First-principles data

Calculations on HfTaGe (I4/mmm) with HISS yield a density of states within about 0.2 eV of the Fermi level of 0.313 states/eV per atom.
Calculations on MgSc2O(11-20) surface (R3m) (slab thickness = 9.6 Å) with r²SCAN+D3(BJ) yield a density of states within about 0.2 eV of the Fermi level of 0.878 states/eV per atom.